{"compound": "CoCuInBi", "space_group": "Pmc21", "system": "(010) surface, 11.0 Å film", "method": "HSE", "WF [eV]": 4.30}
{"compound": "Ni3 Si4(11-20) surface", "space_group": "R-3m, no. 166", "system": "thickness t = 7.2 Å", "method": "r²SCAN", "WF [eV]": 5.05}
{"compound": "VCoNi2Si5", "space_group": "Imm2", "system": "(100) surface, 3.8 Å film", "method": "LDA", "remark": "doubtful", "WF [eV]": 4.70}
{"compound": "GeSb2Te4 (GST124)", "space_group": "R-3m, no. 166", "system": "(10-11) surface plane, thickness t = 7.3 Å", "method": "LDA", "WF [eV]": 4.80}
{"compound": "TiSi (titanium monosilicide)", "space_group": "Cmcm, no. 63", "system": "(010) surface plane, thickness t = 4.7 Å", "method": "HSE", "WF [eV]": 3.56}
{"compound": "Al2 Ti1(100) surface", "space_group": "Pmmn, no. 59", "system": "thickness t = 6.2 Å", "method": "LDA", "WF [eV]": 3.89}
{"compound": "Ag4 Cu1", "system": "(001) film, t_film ≈ 11 Å, surface ∥ parent {103}_tet, Zn replacing the outermost Ag", "method": "LDA", "WF [eV]": 4.48}
{"compound": "HfAuAl", "space_group": "P63/mmc", "system": "(11-20) surface, 4.4 Å film", "method": "SCAN+rVV10", "WF [eV]": 4.68}
{"compound": "Cu1 Ni1 Sb2(10-10) surface", "space_group": "P-3m1, no. 164", "system": "thickness t = 7.0 Å", "method": "r²SCAN", "WF [eV]": 4.81}
{"compound": "Mg2La8In", "space_group": "C2/m", "system": "(001) surface, 15.2 Å film", "method": "LDA", "WF [eV]": 3.17}
{"compound": "N2 Y3(11-20) surface", "space_group": "R-3m, no. 166", "system": "thickness t = 6.9 Å", "method": "HSE", "WF [eV]": 2.93}
{"compound": "C2 Y3(11-20) surface", "space_group": "R-3m, no. 166", "system": "thickness t = 5.4 Å", "method": "AM05", "WF [eV]": 2.16}
{"compound": "Al1 Mg2 Zn2(100) surface", "space_group": "P4/mbm, no. 127", "system": "thickness t = 16.5 Å", "method": "r²SCAN", "WF [eV]": 3.73}
{"compound": "Ir1 Mg2 Nb1(110) surface", "space_group": "F-43m, no. 216", "system": "thickness t = 18.0 Å", "method": "GGA-PBEsol", "WF [eV]": 3.90}
{"compound": "Fe3Ga", "system": "(10-10) film, about 13 Å thick, with Ti for the outermost Fe", "method": "BEEF-vdW", "remark": "doubtful", "WF [eV]": 4.36}
{"compound": "Ru1 Ta5(110) surface", "space_group": "P4/mmm, no. 123", "system": "thickness t = 6.8 Å", "method": "r²SCAN", "WF [eV]": 4.67}
{"compound": "Ir1 P1 Zr2(010) surface", "space_group": "P2_1/m, no. 11", "system": "thickness t = 7.6 Å", "method": "SG4", "WF [eV]": 3.67}
{"compound": "Ag1 La1 Pd1 Sn2(100) surface", "space_group": "P4/nmm, no. 129", "system": "thickness t = 9.1 Å", "method": "HSE", "WF [eV]": 4.10}
{"compound": "Mo1 Ta3(100) surface", "space_group": "Pmma, no. 51", "system": "thickness t = 9.2 Å", "method": "SCAN+rVV10", "WF [eV]": 4.84}
{"compound": "Ag7 Cu2(10-11) surface", "space_group": "P-3m1, no. 164", "system": "thickness t = 9.7 Å", "method": "HSE", "WF [eV]": 4.12}
{"compound": "Cu1 In3 La3 Pd2(10-10) surface", "space_group": "P-62m, no. 189", "system": "thickness t = 6.6 Å", "method": "r²SCAN", "WF [eV]": 2.57}
{"compound": "Hf1 Ni1 Si3(100) surface", "space_group": "Cmmm, no. 65", "system": "thickness t = 7.7 Å", "method": "LDA", "WF [eV]": 4.60}
{"compound": "SnSe2 (tin diselenide)", "system": "chlorine substitutional on selenium (Cl_Se) in a sheet, on 1 of 24 sublattice sites", "method": "GGA-PBEsol", "WF [eV]": 5.12}
{"compound": "TaNbW6", "space_group": "Imm2", "system": "(100) surface, 7.9 Å film", "method": "BEEF-vdW", "WF [eV]": 4.39}
{"compound": "Ge1 In1 La2(010) surface", "space_group": "Amm2, no. 38", "system": "thickness t = 4.6 Å", "method": "GGA-PBEsol", "WF [eV]": 3.01}
{"compound": "ZrTi6Sb6", "space_group": "P6/mmm", "system": "(10-11) surface, 8.6 Å film", "method": "r²SCAN", "WF [eV]": 4.10}
{"compound": "Hf2 Pd1 Si2(100) surface", "space_group": "Immm, no. 71", "system": "thickness t = 5.7 Å", "method": "r²SCAN", "WF [eV]": 4.08}
{"compound": "Pd1 Pt1 S1 Te3", "space_group": "P3m1, no. 156", "system": "sheet, layer number N = 1", "method": "r²SCAN+rVV10", "remark": "doubtful", "WF [eV]": 4.37}
{"compound": "Au1 Ir2 Si2(101) surface", "space_group": "I4/mmm, no. 139", "system": "thickness t = 3.5 Å", "method": "BEEF-vdW", "WF [eV]": 4.67}
{"compound": "C1 Cr1 Mo2 N2(11-20) surface", "space_group": "P-6m2, no. 187", "system": "thickness t = 7.0 Å", "method": "HSE", "WF [eV]": 4.50}
{"compound": "In3 Mg3 Ni1 Rh2(10-10) surface", "space_group": "P-62m, no. 189", "system": "thickness t = 19.6 Å", "method": "GGA-PBEsol", "WF [eV]": 4.16}
{"compound": "Ga10 Pd1 Sr2(101) surface", "space_group": "I4/mmm, no. 139", "system": "thickness t = 12.9 Å", "method": "r²SCAN+rVV10", "WF [eV]": 4.07}